Calculated properties

With DFT-PBE, we obtain for the (110) surface plane of gamma-copper monobromide (#216) (thickness t = 10.1 Å) an electron affinity (EA) of 4.00 eV. Calculations on the (001) surface plane of KSbSe2 (#13) (thickness t = 18.8 Å) with HSE06@PBE yield an electron affinity (EA) of 3.62 eV. With DFT (LDA), we obtain for the (100) surface of ZrTi5N6 (C2/m) (6.4 Å film) a density of electronic states g(E) within roughly 0.2 eV on either side of the Fermi level of 0.363 states/eV per atom. With Stillinger-Weber (force field), we obtain for the (11-20) surface of wurtzite GaN (P63mc) (14.3 Å film) a surface formation energy of 2.42 J/m2. With DFT (r2SCAN), we obtain for Ti2MnOs (Fm-3m) (remark: doubtful) a density of electronic states g(E) within roughly 0.4 eV on either side of the Fermi level of 0.604 states/eV per atom, a spin polarization ratio near the Fermi energy of -65.58 % and a max. atomic spin moment m_s of 1.760 μ_B. Calculations on Cd substituting for Tl in Li5TlIn (R3m) (1 in 4) with MACE-MPA-0 (machine-learned potential) yield a substitutional energy of 0.16 eV. Calculations on an atomically thin sheet of rhombohedral antimony(III) selenide (#166) (thickness 1 layer) with SevenNet-l3i5+D3(BJ) (machine-learned potential) yield a ΔH_f of -0.21 eV per atom. With PET-OMAD-S (machine-learned potential), we obtain for InGaAl6As8 (#44) a ΔH_f of -0.38 eV per atom. Calculations on the (001) surface plane of rocksalt tin(II) selenide (thickness t = 12.1 Å) with hybrid DFT (HSE06) yield a theoretical VBM–CBM gap of 0.85 eV. Experimentally, bulk SnSe (orthorhombic, Pnma) has a band gap of 0.9 eV. With DFT (r2SCAN), we obtain for KNaAlGaTe4 (#23) a cell volume per atom of 31.1 Å³ per atom. With PET-OMat-S (machine-learned potential), we obtain for the (11-20) surface of HfAl (P-6m2) (10.7 Å film) a surface formation energy of 1.37 J/m2. With DFT-PBE, we obtain for Ni2GeSi (#11) a ΔH_f of -0.39 eV per atom. Calculations on W_{Te}^{0} (site 3 of 6) in a sheet of WMo3Se2Te6 (24-atom supercell, referenced to the pure elements) with vdW-DF-C09 (remark: doubtful: it includes the strain energy of another functional's geometry) yield an E_f of 3.98 eV. With r2SCAN+D3(BJ), we obtain for In3GaTe4 (#6) an electron effective mass m* of 0.12 m₀. With EAM (force field), we obtain for WPt (#123) a cell volume per atom of 16.6 Å³ per atom. With revPBE, we obtain for an atomically thin sheet of SnGe2S5Se (remark: doubtful) an electron affinity (EA) of 5.36 eV. With DFT (LDA), we obtain for Ga_{As}^{0} in GaBPAs (#160) (28-atom supercell, referenced to the pure elements) (remark: doubtful: it includes the strain energy of another functional's geometry) an E_f of 1.02 eV. Calculations on the (100) surface plane of BAl2P2As (#44) (thickness t = 9.2 Å) with PBE+D3(BJ) yield an electron affinity (EA) of 4.59 eV. Calculations on the (110) surface plane of quaternary Heusler VFeCoAl (#216) (thickness t = 4.0 Å) with AM05 yield a density of electronic states g(E) within roughly 0.2 eV on either side of the Fermi level of 0.872 states/eV per atom and a max. atomic spin moment m_s of 0.011 μ_B. Calculations on Ti2GeO6 (#21) with MACE-MPA-0 (machine-learned potential) yield a cell volume per atom of 19.2 Å³ per atom. With DFT-PBE, we obtain for a (010)-oriented slab of AuCuSn2 (thickness ≈ 11 Å, indexed as {0001} in the underlying hexagonal cell, Si substituted for the outermost Sn) an average nearest-neighbor distance of 2.604 angstrom, a vertical distance between the top and bottom atoms of 9.309 angstrom and a d_NN between a substituted site and the rest of the film of 2.417 angstrom. Calculations on CoPtSi4 (#166) with MACE-MPA-0 (machine-learned potential) yield a modulus of rigidity (Hill average) of 42.99 GPa, an aggregate Young's modulus Y (VRH) of 118.6 GPa, a stiffness matrix element C11 of 215.8 GPa, a stiffness matrix element C12 of 121.8 GPa, a stiffness matrix element C13 of 141.6 GPa and a stiffness matrix element C33 of 246.7 GPa. With MACE-MPA-0+D3(BJ) (machine-learned potential), we obtain for As_{Te} in WSeTe (#186) (sublattice concentration 1/8) a substitutional energy of -0.13 eV. With DFT (LDA), we obtain for the (11-20) surface plane of ZrTiC2 (#166) (thickness t = 9.6 Å) (remark: doubtful: it includes the strain energy of another functional's geometry) a surface formation energy of 3.84 J/m2.